First-principles data

- 4H-SiC (P63mc), Ca on Si's site, 4H polytype, charge +1, spin 3/2, on the quasi-cubic site of Si, about Cs symmetry, nucleus: C with 3 Si at 1.83 to 1.85 Å and 1 Ca at 2.24 Å, 3.65 Å from the atom with the most spin, mean of 2 alike: PBEsol on HSE06 geometries (remark: a state with opposed spins is lower; the ground state is unsure) ¹³C Fermi contact term a 9.05 MHz, b(¹³C) (where A∥ = a + 2b) 11.9 MHz, ∫(ρ↑ − ρ↓) dV over the atom's Voronoi cell 0.375 electrons
- a-In-Sn-O (In:Sn = 9:1) containing an H_i defect, mean value over samples: r2SCAN + transition-state theory (remark: a learned potential made the glass; the activation energy is too high, to judge by measurements on In-Ga-Zn oxides) log10 of the effective defect diffusivity in cm²/s at 100 °C, Fermi level at the conduction band minimum, including trapping at charge -1 -17.8, log10 of the effective defect diffusivity in cm²/s at 200 °C, Fermi level at the conduction band minimum, including trapping at charge -1 -14.5, log10 of the effective defect diffusivity in cm²/s at 300 °C, Fermi level at the conduction band minimum, including trapping at charge -1 -12.3, log10 of the effective defect diffusivity in cm²/s at 400 °C, Fermi level at the conduction band minimum, including trapping at charge -1 -10.8
- unmodified rhodium (111), ordered monolayer of the carboxylic acid C11H5F17O2 (R-COOH → RCOO* + ½ H2, R = 1H,1H,2H,2H-perfluorodecyl), 2.68 molecules/nm², 1 per cell: optB88-vdW on rev-vdW-DF2 geometries (remark: not checked against measurements; noisy by about 0.05 eV) work function of the bare surface 5.46 eV
- regular Ga–O bond near the SiO2/GaN interface on the polar faces, 0.0 Å into the GaN from interface 1, the Ga face, (0001), of GaN against SiO2, total charge 0, reaction: among the atoms of Ga-O + HF, a step that breaks Ga-O, Ga-F and O-H and forms Ga-F, Ga-O and O-H: RPBE (remark: one path at one site in one model; a more direct path may be much lower; may include a change elsewhere in the stack; not checked against measurements) Ea,fwd 0.28 eV, reverse activation energy 1.03 eV
- bare β-Ga2O3(010), C atom (in CH3; bonded to 3 H, and to Ga of the surface) of reacted AlMe2Cl (split into CH3AlCl (on Ga and O) and CH3 (on Ga)), coverage 0.73 per nm²: PBEsol ΔSCF on r2SCAN+rVV10 geometries (remark: its lab check passed, but had no case like this; the surface is metastable, as it has a lower form; other products may be lower) BE(C 1s) relative to E_vac of the surface prior to adsorption (single-line experimental calibration) 289.21 eV
- amorphous In-Ga-Zn oxide (In:Ga:Zn = 4:2:3), O atom (bonded to 2 In and 1 Ga; 2.74 Å from the defect) at an O vacancy with one H 3.4 Å away (charge -1; as H on metal; the missing O was bonded to 1 In, 1 Ga and 2 Zn; the metals nearest to the vacant site are In at 1.4 Å, In at 2.1 Å, In at 2.1 Å, Zn at 3.0 Å and Ga at 3.4 Å): r2SCAN (remark: not checked against measurements; a learned potential made the glass; metals trap two of the electrons, and in HSE06 such forms are almost never as stable as charge +1; without the cell's charged background, about 0.2 eV higher per unit of positive charge; with the core hole its sign may differ) initial-state O 1s binding energy relative to the average for oxygen in the defect-free film -0.18 eV, initial-state O 1s core-level binding energy shift relative to the same atom in the defect-free structure -0.17 eV
- short-circuited Rh/PbZr0.5Ti0.5O3/Rh heterostructure (tetragonal P4mm film, all layers (001)-oriented), thickness 17 cation planes, PbO termination, alloy modelled as an ordered structure, fcc Rh electrodes lattice-matched to the film, single-domain: PBEsol on r2SCAN+rVV10 geometries (remark: the same calculation in r2SCAN+rVV10 missed its lab check; the electrode is strained by up to 6.0%; an interface reacted; includes any change in the interface's bonding) switching-induced shift of the electron injection barrier (P away from minus toward the electrode) -0.03 eV
- NbAs (I41md), free-standing 0.69 nm thick (100) film, 4 atomic layers, with 2.4 Cl atoms/nm² adsorbed in an ordered layer on the top face: r2SCAN (remark: a slightly lower magnetic state may exist) density of states at the Fermi energy per conductor atom 0.616 states/(eV atom)
- single GeS sheet adopting the SnS crystal structure, at +4% strain along the zigzag axis with the other axis held, in a form that is relaxed from a start with the two planes slid opposite ways, and the metals close together between the chalcogens, on the polar form's lattice: PBEsol (remark: not checked against measurements) total energy with respect to the polar structure 145.20 meV per 4-atom cell
- HfN (Fm-3m), free-standing 0.64 nm thick (110) film, 4 atomic layers: r2SCAN (remark: this method missed its lab check on elements' work functions; magnetic here, unlike the bulk, perhaps spuriously) work function Φ 3.77 eV
- Ru(0001) (clean surface), adsorbed product of the step Ru(EtCp)2 → Ru(EtCp)* + EtCp*, adsorbed at an areal density of 0.99/nm²: r2SCAN on r2SCAN+rVV10 geometries (remark: the product may have lower forms) electron work function (EWF) with adsorbate 3.59 eV
- formation of AlCl2* and Cl* from AlCl3* on the Al/Sc-terminated Al3Sc(111) slab with N(CH3)2 preadsorbed at a surface density of 4.3 nm⁻², 1.16 nm² surface supercell: harmonic transition-state theory on rev-vdW-DF2 (remark: this method missed its lab check on clean surfaces' barriers; the layer rearranges into a higher form than its reference, and a lower one may exist; the saddle has no imaginary mode on a rigid slab; the surface itself rearranges; may be too fast, as any rise to the separated fragments isn't counted) log10 of the forward rate coefficient in s⁻¹ at 200 °C 8.4, log10 of the forward rate coefficient in s⁻¹ at 300 °C 9.0, log10 of the forward rate coefficient in s⁻¹ at 400 °C 9.4
- α-quartz SiO2(0001) with 9.7 geminal silanols per nm², etch step (*O)2SiF2 + ClF3(g) → (*O)SiF3 + *OClF2 (ClF3 breaking the Si-O back bond), 1.44 nm² cell: HSE06-D3(BJ)//r2SCAN+rVV10 with a CCSD(T) cluster correction (remark: r2SCAN+rVV10 missed its lab check on barriers; a lower path may exist) ΔE‡ relative to the adsorbed reactants 1.57 eV, transition-state energy relative to the separated reactants 1.09 eV, reverse activation energy 0.49 eV, overall activation energy (maximum energy increase from any state to any subsequent state) 1.57 eV
- clean monoclinic HfO2(-111) slab, surface Hf atom (bonded to 6 O, and to N of the adsorbate; 1.3 Å below the adsorbate-free surface's top heavy atom; one of 2 alike) beside reacted benzotriazole (split into C6H4N3 (on Hf) and H (on O)), adsorbed at an areal density of 0.76/nm²: r2SCAN on r2SCAN+rVV10 geometries (remark: other products may be lower) Bader charge on Hf in the ground state 2.64 e, Hf Bader charge (core-hole state, incl. hole charge) 2.76 e, range of initial-state Hf 4f7/2 core-level shifts among like atoms (max − min) 0.16 eV
- monoclinic InGaZnO4 (IGZO) (P2/m, no. 10), complex of a zinc monovacancy and an aluminum atom occupying a gallium lattice site, ordered cations, spin moment of 0 μB in the 0 charge state and 1 μB in the -1 charge state, with the 0 state in a metastable geometry: HSE06 (remark: one charge is never the lowest (negative U); may be a broken-symmetry spin state) (-1/0) acceptor level above the valence band 0.82 eV, (-1/0) acceptor level below the conduction band 2.20 eV
- RuTi (Pm-3m), Nb migration by the vacancy mechanism, on Ti's site, paired with a vacancy of Ti: RPBE on r2SCAN geometries (remark: the same calculation in r2SCAN missed its lab check) diffusion activation energy at constant vacancy concentration 2.67 eV
- GaSb (F-43m) with 6.25% of the Ga atoms replaced by Cd (1.1×10²¹ cm⁻³), periodic neutral dopants, pristine r2SCAN+rVV10 cell: r2SCAN (remark: the same calculation in HSE06 missed its lab check) SOC-induced change in optical effective mass (undoped host, rigid bands, same hole concentration) 29 %
- heavily doped InP (F-43m) with 3.12% substitution of P by Cl ([Cl] = 6.1×10²⁰ cm⁻³), periodic array of neutral dopants, at the undoped r2SCAN+rVV10 lattice, lowest competing form, site symmetry 3m: r2SCAN (remark: not checked against measurements) energy relative to the preferred form with site symmetry m 0.37 eV, average bond length around Cl 2.832 Å, minimum nearest-neighbour distance of Cl 2.685 Å, longest bond length around Cl 3.271 Å, Cl displacement from the substitutional site 1.23 Å
- HfSiO4 (I41/amd), P on Si's site next to Ti on Hf's site, charge 0, spin 1/2, about C2v symmetry, nucleus: Ti with 8 O at 2.08 to 2.63 Å, part of the defect and with the most spin: PBEsol on HSE06 geometries (remark: transition-metal guests' couplings missed their lab check; the orbital term is left out, and may be large) ⁴⁷Ti anisotropic hyperfine coupling b (A∥ = a + 2b) 17.5 MHz
- CH3CHNCH3 on Al-terminated NiAl(100): rev-vdW-DF2 (remark: this method missed its lab check on binding energies) G_ads (harmonic), 10 Pa, 200 °C -1.07 eV, G_ads (harmonic), 10 Pa, 300 °C -0.78 eV, G_ads (harmonic), 10 Pa, 400 °C -0.50 eV
- corundum (alumina), mercury atom occupying an aluminum lattice site, spin-1 center in the +1 charge state, symmetry close to C3: r2SCAN on HSE06 geometries total aluminum spin population -0.02 electrons, total mercury spin population 0.42 electrons, total oxygen spin population 1.60 electrons
- tetragonal W5Si3 (pentatungsten trisilicide) (I4/mcm, no. 140), W5Si3-type crystal, [001] shear loading on (110), cell otherwise free to relax: r2SCAN ΔV/V0 at shear strain γ = 1.4% 0.0 %, ΔV/V0 at shear strain γ = 3.5% 0.1 %, ΔV/V0 at shear strain γ = 7% 0.3 %, ΔV/V0 at shear strain γ = 10.5% 0.6 %, ΔV/V0 at shear strain γ = 14% 1.1 %, ΔV/V0 at shear strain γ = 17.5% 1.7 %
- reaction Si2H6* + F* → SiH3SiH2* + HF* on Ru/Si-terminated CsCl-type RuSi(110) precovered with 12.3 F per nm², 0.97 nm² surface supercell: optB88-vdW//rev-vdW-DF2 (remark: not checked against measurements; the surface itself rearranges; the layer rearranges into a lower form than its reference; an adsorbed state may be short-lived; it may split as it lands; a pose with a barely broken bond is lower; an adsorbate has partly split; the layer has a lower arrangement that the search missed; may include a further rebuilding of the surface) reaction energy at infinite separation of the adsorbed species 0.53 eV
- anatase TiO2 (I41/amd), Ni on Ti's site, charge -2, spin 1, about D2d symmetry, nucleus: O with 2 Ti at 1.83 to 1.91 Å and 1 Ni at 2.01 Å, 2.01 Å from the atom with the most spin, mean of 4 alike: PBEsol on HSE06 geometries isotropic ¹⁷O hyperfine constant A_iso -25.1 MHz, anisotropic ¹⁷O hyperfine coupling constant b (A∥ = a + 2b) -4.23 MHz, ¹⁷O NQCC -1.74 MHz, ∫(ρ↑ − ρ↓) dV over the atom's Voronoi cell 0.049 electrons
- third transition state in the aqueous cleavage of the Si-O bond of Si(OH)3-OH by H3PO4, 1 further explicit water, etchant at 1 mol/L, associative path; at this point: Si-O breaks: ωB97M-V/SMD//B3LYP-D4 Wiberg bond order (WBO) of the silicon–oxygen bond to the leaving group 0.19, IAO atomic charge at the Si centre 1.92 e, IAO atomic charge on the departing O atom -0.72 e
- amorphous In-Zn-O with In:Zn = 2:1, O atom (bonded to 2 In and 2 Zn; 3.17 Å from the defect) at interstitial H (charge -1; as a hydroxyl; nearest metals Zn at 2.4 Å, Zn at 2.5 Å, In at 2.7 Å, In at 2.8 Å and In at 3.0 Å): r2SCAN (remark: not checked against measurements; a learned potential made the glass; metals trap two of the electrons, and in HSE06 such forms are almost never as stable as charge +1; includes a lasting rearrangement of the glass; without the cell's charged background, about 0.2 eV higher per unit of positive charge; with the core hole its sign may differ) initial-state O 1s binding energy relative to the average for oxygen in the defect-free film -0.28 eV, initial-state O 1s core-level binding energy shift relative to the same atom in the defect-free structure -0.41 eV
- reaction Ni(CH2CHCH2)2* → Ni(CH2CHCH2)(CH2CHCH)* + H* on Ni-terminated δ-Ni2Si(100) (axes b < a < c) precovered with 7.6 H per nm², 1.05 nm² surface supercell: harmonic transition-state theory on r2SCAN+rVV10//rev-vdW-DF2 (remark: the same calculation in rev-vdW-DF2 missed its lab check on clean surfaces' barriers; the layer rearranges into a higher form than its reference, and a lower one may exist; may be too fast, as any rise to the separated fragments isn't counted) log10 of the forward rate coefficient in s⁻¹ at 200 °C 5.5, log10 of the forward rate coefficient in s⁻¹ at 300 °C 6.7, log10 of the forward rate coefficient in s⁻¹ at 400 °C 7.6, log₁₀ of the reaction probability per gas-surface collision at 300 °C, without blocking by the layer 0.0
- β-Si3N4(10-10) with 4.5 NH2 and 4.5 NH per nm², band of the bend of NH bonded to two Si (2 modes per cell) at the reacting site before the step N-H* + Hf(NMe2)4 → N-Hf(NMe2)3* + HNMe2, 1.3 nm² cell: PBEsol (remark: not checked against measurements; rough, from few k-points) IR intensity per cell summed over both in-plane directions 460 km/mol
- hexagonal Ti2AlN (titanium aluminum nitride) (P63/mmc, no. 194), palladium atom occupying an aluminum lattice site: r2SCAN Bader charge on Pd -1.90 e, atomic magnetic moment of palladium 0 μ_B, relaxation volume 1.0 Å3, shortest Pd-Ti interatomic distance 2.85 Å, shortest Pd-Al interatomic distance 2.89 Å
- amorphous Ga-Zn oxide (Ga:Zn = 1:5), Ga atom (bonded to 4 O; 3.04 Å from the defect) at an O vacancy holding one H (charge -1; as H on metal; the missing O was bonded to 4 Zn; nearest metals Zn at 1.6 Å, Zn at 1.8 Å, Zn at 1.8 Å, Zn at 2.5 Å and Zn at 3.4 Å): r2SCAN (remark: such values missed their lab check; a learned potential made the glass; metals trap two of the electrons, and in HSE06 such forms are almost never as stable as charge +1) C_Q(⁷¹Ga) 18.0 MHz, electric-field-gradient (EFG) asymmetry η 0.74
- β-Ga2O3 (C2/m) with Te on 4.17% of the Ga sites (1.6×10²¹ cm⁻³), periodic array of neutral dopants, site beside 6 O, at the undoped r2SCAN lattice, site symmetry m, no spin-orbit coupling: r2SCAN (remark: not checked against measurements; another form is close in energy, and other methods may prefer it) calculated band-centre energy of the second-lowest majority-spin gap-state band, referenced to the VBM 3.22 eV, calculated minimum energy of the second-lowest majority-spin defect band within the gap, measured from the valence-band edge 3.05 eV, calculated top of the second-lowest in-gap impurity band (majority spin) vs. VBM 3.32 eV, filling of the second-lowest spin-majority impurity band within the gap 100 %, second-lowest majority-spin in-gap impurity-band weight on Te 52 %, projection of the second-lowest majority-spin in-gap impurity band onto the atoms adjacent to Te 31 %
- single scandium atom in place of N in the top plane of the TiN (100) surface, optimized geometry has Sc off its nominal site: rev-vdW-DF2 (remark: magnetic, but relaxed without spin; metastable, as the impurity lies lower away from the site) height of Sc relative to the top atomic plane of the clean surface 1.82 Å, off-centre displacement of the scandium atom 1.82 Å, Sc–Ti nearest-neighbour distance 2.96 Å, Sc–N nearest-neighbour distance 3.51 Å, Bader charge on Sc 0.30 e, maximum displacement of the host atoms 0.14 Å